Simulation summary

C15 YbFe2 [Fd-3m], Zn substituting for Fe, 1 in 16 | MGGAC (remark: 4f moments left out) | DOS within ~0.4 eV of EF 0.912 states/eV per atom | DOS spin polarization near EF -66.56 % | net spin magnetization integrated over the cell 33.4 Bohr magnetons | highest spin magnetic moment among all atomic sites 2.501 Bohr magnetons
SrLa₂P [Cm], V_Sr× center, relative to the pure elements, supercell of 36 atoms | PET-OMat-S (machine-learned potential) | defect formation enthalpy ΔHf 0.7 eV
CaIr₂Sn₂ [Cmme], Zr_Ca center, 1-in-6 replacement | rev-vdW-DF2 | DOS within ~0.4 eV of EF 0.443 states/eV per atom
Rb2PdF2Cl2 [Pmm2] | DFT (LDA) | theoretical largest energy gap near the Fermi level 1.958 eV | theoretical HOMO-LUMO gap 1.302 eV
SnSi₇Ge₈ [Amm2], Sn_Si× center (site 3 of 4), relative to the pure elements, supercell of 48 atoms | hybrid DFT (HSE06) (remark: doubtful: it includes the strain energy of another functional's geometry) | defect formation enthalpy ΔHf 0.2 eV
Sc₂V₃O₈ [C2/m] | DFT (r2SCAN) | lattice parameter along the a axis 10.59 Å | cell length b 5.739 Å | lattice constant c 4.934 Å | D_calc 4.377 g cm⁻³ | mean nearest-neighbour distance 1.976 Å | angle β between the conventional lattice vectors a and c 110.3 degrees
CuNi2TeO6 [R3], Li substituting for Cu, 1 in 4 | DFT (r2SCAN) (remark: doubtful) | DOS spin polarization near EF -63.09 % | net spin magnetization integrated over the cell 4 Bohr magnetons | highest spin magnetic moment among all atomic sites 1.661 Bohr magnetons
BaZnTiSe4 [P4/nbm] | hybrid DFT (HSE06) | ΔEf -1.4 eV atom⁻¹
Hf₂Se₃ [P2₁/m], (110) slab, 12.7 Å thick | DFT (r2SCAN) (remark: doubtful: the cell's symmetry or starting geometry may have kept it from a lower structure) | work function φ 3.4 eV
MgInBr3 [Pnma], (001) surface, 22.7 Å film | HSE06@PBE | conduction band minimum below the vacuum level 3.5 eV
Hf₃NbAl₂C₂ [P3m1], (112̄0) slab, 4.8 Å thick | DFT-PBEsol | γ_surf 2.6 J/m^2
Zr₂TiS₆ [C2/m], nanosheet, 2 ML | DFT (r2SCAN) | theoretical Eg (direct) 0.929 eV
KBrF4 [I4/mcm], neutral F interstitial, 24-atom cell, from the pure elements | r2SCAN+D4 (remark: doubtful: it includes the strain energy of another functional's geometry) | defect formation enthalpy ΔHf 0.2 eV
strontium orthostannate [Cmce] | rigid-ion Morse (force field) | mean atomic volume 15 Å3/atom
Sn₃Ge₅Se₅Te₃ [Pm] | rVV10 | lattice parameter along the a axis 9.268 Å | cell length b 4.173 Å | lattice constant c 11.81 Å
TiMo₃ [Cmmm], (010) slab, 6.7 Å thick | hybrid DFT (HSE06) (remark: doubtful: it includes the strain energy of another functional's geometry) | γ_surf 3.0 J/m^2
V₆GeSb [Pm3̄], Zn_Ge center, 1-in-4 replacement | r2SCAN-L (remark: doubtful: it includes the strain energy of another functional's geometry) | substitution energy 1.7 eV
V₂FeGa [Ama2], (110) slab, 3.7 Å thick | hybrid DFT (HSE06) | theoretical band-gap energy 0.0 eV
AgZnGaSe₃ [Cm], (010) slab, 6.0 Å thick | hybrid DFT (HSE06) | VBM depth below vacuum 6.2 eV
YRu₆As₄ [P6̄m2], Yᵢ× center, relative to the pure elements, supercell of 33 atoms | MACE-MPA-0 (machine-learned potential) | defect formation enthalpy ΔHf 4.7 eV
Ba₂Au₂SnAs [P6̄m2], Ge_As center, 1-in-4 replacement | HSE12s | DOS within ~0.4 eV of EF 0.467 states/eV per atom
BeZn₂Te₂Se [Cm] | DFT (r2SCAN) | mean atomic volume 25 Å3/atom
Mg2CdHgTe4 [I-4], neutral Te interstitial, 32-atom cell, from the pure elements | vdW-DF-cx (remark: doubtful: it includes the strain energy of another functional's geometry) | defect formation enthalpy ΔHf 1.5 eV
PdNiSb [F-43m], Si substituting for Sb, 1 in 8 | BEEF-vdW | substitution energy 0.5 eV